Computed values

Q: What does r2SCAN give for tetragonal Ru5Al4Ge [P4/mmm]?
A: The position of the reflectivity dip is 590 nm and the reflectance at the local minimum of the reflection spectrum is 24 %.